Simulation summary

Calculations on GeSn2Se6 (space group C2/m) with HSE12 yield a calculated band gap of 1.15 eV.